Task: estimate the r2SCAN0 result for Zn_Ga in orthorhombic perovskite GaO3Y (substitution level 1/8).
Answer: calculated widest band gap in the vicinity of the Fermi level 5.082 eV, calculated E_gap (HOMO-LUMO) 1.647 eV, total magnetic moment per cell 1 μ_B and maximum local spin moment 0.212 μ_B

Q: What does r2SCAN+rVV10 give for neutral V_O (2-fold site) in monoclinic Cu2MnO5 [C2/m, #12] (32 atoms per supercell, pure elements as reference) (remark: doubtful: it includes the strain energy of another functional's geometry)?
A: The formation enthalpy is 2.00 eV.

Task: estimate the GGA-PBEsol result for a (010)-oriented surface of monoclinic CoMo2W2 [Cm, #8] (6.3 Å thick).
Answer: surface energy per unit area 3.29 J/m2

Q: What does HSE06 give for tetragonal Co2HfSc [P4/mmm, #123]?
A: The magnetic moment per atom is 0.27 μB per atom.

Task: estimate the r2SCAN+rVV10 result for Ag substituting for Ni (next to 4 Fe, 4 Ni and 4 Zn) in FeNi4Zn3 [P4/mmm] (25% Ag).
Answer: density of states within about 0.4 eV of the Fermi energy 0.469 states/eV per atom, electron spin polarization in an energy window around EF -33.55 %, total magnetic moment per cell 3.441 μ_B and maximum local spin moment 3.123 μ_B

Q: What does r²SCAN give for Zn_Al in tetragonal AlRu4Ta3 [P4/mmm, #123] (substitution level 1/4)?
A: The substitutional energy is 1.08 eV.

Task: estimate the LDA result for a (100)-cut slab of C2NiSc (around 8 Å in thickness).
Answer: work function Φ 4.03 eV

Q: What does GGA-PBEsol give for a neutral Ca-on-Ba antisite in BaCaMnTe3 [Cmcm] (36-atom cell, from the pure elements) (remark: not the ground state)?
A: The formation enthalpy is 0.89 eV.

Q: What does r²SCAN give for a (101)-oriented surface of tetragonal Br4Cl2SeTl2 [I4/m, #87] (17.4 Å thick) (remark: doubtful: it includes the strain energy of another functional's geometry)?
A: The surface energy per unit area is 0.06 J/m2.

As measured, undoped O2Ti (phase not stated) has a band gap of 3.0 eV (298 K).
Task: estimate the r²SCAN result for H_O (site 2 of 2) in ramsdellite O2Ti [Pnma, #62] (substitution level 1/16).
Answer: calculated widest band gap in the vicinity of the Fermi level 2.586 eV and calculated E_gap (HOMO-LUMO) 0.171 eV

Q: What does r²SCAN give for neutral Sr_La in rhombohedral La2Ni9Sr [R-3m, #166] (36 atoms per supercell)?
A: The density of states within about 0.4 eV of the Fermi energy is 0.770 states/eV per atom, the electron spin polarization in an energy window around EF is -38.74 % and the maximum local spin moment is 0.463 μ_B.

Task: estimate the HSE06 result for neutral Zr_Ti in monoclinic C4MoTiZr2 [C2/m, #12] (32 atoms per supercell).
Answer: density of states within about 0.4 eV of the Fermi energy 0.267 states/eV per atom

Q: What does HSE06 give for tetragonal AsCuLi2S4 [I-42m, #121]?
A: The a-axis length is 5.308 Å and the c is 11.03 Å.

Q: What does PET-OMat-S+D3(BJ) (machine-learned potential) give for a two-dimensional (2D) nanosheet of monoclinic Mo2S4Te2W [Cm, #8] (N = 2 layers)?
A: The cleavage energy Ecl is 0.58 J/m2.

Task: estimate the r2SCAN+rVV10 result for a (11-20)-oriented surface of trigonal BaFeO6Te [P312, #149] (5.1 Å thick) (remark: doubtful: it includes the strain energy of another functional's geometry).
Answer: surface energy per unit area 0.84 J/m2

Q: What does GGA-PBEsol give for the (110) surface of Mg2ZrTi [P4mm] (6.3 Å film)?
A: The work function Φ is 3.54 eV.

Q: What does GGA-PBEsol give for Ni_Co in tetragonal CoSi4 [I4/mmm, #139] (substitution level 1/5)?
A: The substitutional energy is 0.77 eV.

Q: What does r²SCAN give for the (001) surface of Y3Co [Pnma] (6.2 Å film)?
A: The average nearest-neighbor distance is 2.540 Å, the distance between the top and bottom atomic planes of the slab is 4.348 Å and the minimum atomic pair distance r_min is 2.472 Å.

Q: What does HSE06 give for W_Mo in orthorhombic MoPt2 [Cmcm, #63] (substitution level 1/12)?
A: The density of states within about 0.4 eV of the Fermi energy is 0.402 states/eV per atom.

Q: What does r²SCAN give for WNiGe [Pnma]?
A: The formation energy is -0.01 eV atom⁻¹.

Task: estimate the HSE06 result for trigonal Ag3S6ScY2 [P31m, #157].
Answer: ΘD (elastic) 255.7 K

Q: What does GGA-PBEsol give for hexagonal C6MoNb5 [P-62m, #189]?
A: The formation energy is -0.20 eV atom⁻¹.

Q: What does AM05 give for Sb_Pb in tetragonal Cl6CrCs2Pb [I4/m, #87] (substitution level 1/4)?
A: The density of states within about 0.4 eV of the Fermi energy is 0.166 states/eV per atom, the electron spin polarization in an energy window around EF is 99.09 %, the total magnetic moment per cell is 17 μ_B and the maximum local spin moment is 3.664 μ_B.

Task: estimate the r²SCAN result for a two-dimensional (2D) nanosheet of orthorhombic Te5Ti [Cmcm, #63] (1 monolayer) (remark: doubtful).
Answer: work function Φ 4.44 eV